Computed values

According to DD-r2SCAN, the (Sc_Hf + C_O) complex in baddeleyite-type hafnium dioxide (lowest-energy structure taken separately for each charge) (remark: the spin is unsure; the supercell may bias an open shell's anisotropy; not checked against measurements) has a slope of defect formation energy vs. (001) biaxial tensile strain, charge state +1, Fermi level at VBM of 18 meV/% and a ∂E_form/∂ε for [100] uniaxial loading with free lateral relaxation, tensile strain positive, charge +1, Fermi energy at the VBM of -18 meV/%.
At the HSE06-D3(BJ)//r2SCAN+rVV10 level, the reaction O-AlMe2* + iPrOH → O-AlMe(OiPr)* + CH4 (co-reactant's ligand exchange; following O-H* + AlMe3 → O-AlMe2* + CH4; the grafted Al is bonded to one O and one OH of the surface) on (101) surface of α-cristobalite SiO2 with 4.9 Q³ silanols per nm² (slab area 1.63 nm² per cell) shows a computed gap between the highest occupied and lowest unoccupied levels of the unreacted thin slab (surface states included) of 5.93 eV, a highest occupied level of the slab relative to the vacuum level before the reaction of -7.30 eV, an energy of the slab's lowest unoccupied state relative to the vacuum level before reaction of -1.37 eV, a computed band gap Eg of the thin slab with surface states at the transition-state geometry of 6.53 eV, a computed final-state band gap Eg of the thin slab (with surface states, without any gas-phase product) of 7.22 eV and an energy of the slab's highest occupied state with respect to vacuum after reaction and desorption of any gaseous byproduct of -8.26 eV.